DFT results

crystal, symmetry, functional, result, experiment
hexagonal BaTiS3, P63/mmc, r2SCAN meta-GGA, crystal density 4.02 g/cm^3; energy relative to competing phases 13 meV per atom; crystal binding energy relative to isolated atoms 5.05 eV per atom; N(EF) 0.05 per eV per atom, -
calomel (HgCl), -, r2SCAN+rVV10, crystal density 7.32 g/cm^3; energy relative to competing phases -86 meV per atom; crystal binding energy relative to isolated atoms 1.77 eV per atom, "density 7.15 g/cm³ (calomel, tetragonal), cohesive energy 1.6355 eV per atom (enthalpy of atomisation at 298 K)"
HoLuNb2C4, Imma, r2SCAN meta-GGA, crystal density 9.30 g/cm^3; energy relative to competing phases 1 meV per atom; N(EF) 0.15 per eV per atom, -
NaLiAg2O2, Ibam, r2SCAN meta-GGA, crystal density 5.64 g/cm^3; energy relative to competing phases 56 meV per atom; crystal binding energy relative to isolated atoms 3.30 eV per atom, -
La2H5, R-3m, r2SCAN+rVV10, crystal density 5.34 g/cm^3; energy relative to competing phases 6 meV per atom; crystal binding energy relative to isolated atoms 3.61 eV per atom; N(EF) 0.17 per eV per atom, -
Cu3Cl4, I-42m, B3LYP, crystal density 3.35 g/cm^3, -
HgZn3, Pnma, r2SCAN meta-GGA, crystal density 9.39 g/cm^3; energy relative to competing phases 76 meV per atom; crystal binding energy relative to isolated atoms 1.13 eV per atom; N(EF) 0.21 per eV per atom, -
Ba2HfWO7, Ama2, r2SCAN+rVV10, crystal density 7.83 g/cm^3; energy relative to competing phases 26 meV per atom; crystal binding energy relative to isolated atoms 6.84 eV per atom, -
Ti3Rh4, R-3, r2SCAN meta-GGA, crystal density 9.03 g/cm^3; crystal binding energy relative to isolated atoms 5.93 eV per atom; N(EF) 0.713 per eV per atom, -
CoPdAs, P4/nmm, r2SCAN meta-GGA, crystal density 9.71 g/cm^3; energy relative to competing phases -20 meV per atom; crystal binding energy relative to isolated atoms 4.18 eV per atom; N(EF) 0.19 per eV per atom, -
Li2CoO3, Immm, r2SCAN+U, crystal density 4.22 g/cm^3; energy relative to competing phases 85 meV per atom; N(EF) 0.21 per eV per atom, -
Tm2Hg4Cd2Zn, C2/m, r2SCAN meta-GGA, crystal density 12.23 g/cm^3; energy relative to competing phases 96 meV per atom; N(EF) 0.35 per eV per atom, -
ZnAl2GeN4, Pmn21, r2SCAN+rVV10, crystal density 4.76 g/cm^3; energy relative to competing phases -3 meV per atom; crystal binding energy relative to isolated atoms 5.09 eV per atom, -
Nb3Re, P4/mmm, DFT (PBEsol), crystal density 11.60 g/cm^3, -
ScNi2Si2, I4/mmm, r2SCAN meta-GGA, crystal density 5.29 g/cm^3; energy relative to competing phases -36 meV per atom; crystal binding energy relative to isolated atoms 5.34 eV per atom; N(EF) 0.68 per eV per atom, -
SbOF, R3, r2SCAN+D4, crystal density 4.48 g/cm^3, -
K2NbO3(OH), Fdd2, r2SCAN meta-GGA, crystal density 3.70 g/cm^3; energy relative to competing phases -10 meV per atom; crystal binding energy relative to isolated atoms 5.01 eV per atom, -
Sr2PdO3, Immm, r2SCAN meta-GGA, crystal density 6.05 g/cm^3; energy relative to competing phases -39 meV per atom; crystal binding energy relative to isolated atoms 4.98 eV per atom, "density 6.06 g/cm³ (X-ray density, X-ray powder diffraction)"
BaPd2Sb2, P4/nmm, r2SCAN meta-GGA, crystal density 8.03 g/cm^3; energy relative to competing phases -32 meV per atom; crystal binding energy relative to isolated atoms 3.93 eV per atom; N(EF) 0.51 per eV per atom, -
GeAsTe4I3, P3m1, r2SCAN+D4, crystal density 5.59 g/cm^3; energy relative to competing phases 40 meV per atom, -
CsHBr4, Cm, r2SCAN meta-GGA, crystal density 3.73 g/cm^3; energy relative to competing phases 9 meV per atom, -
SbS2, C2/m, r2SCAN+rVV10, crystal density 4.34 g/cm^3; crystal binding energy relative to isolated atoms 3.21 eV per atom, -
ThRu4Sb12, Im-3, r2SCAN meta-GGA, crystal density 8.61 g/cm^3; energy relative to competing phases -11 meV per atom; crystal binding energy relative to isolated atoms 4.00 eV per atom, -
Sc2RhIr, Fm-3m, r2SCAN meta-GGA, crystal density 9.64 g/cm^3; energy relative to competing phases -8 meV per atom; N(EF) 0.27 per eV per atom, -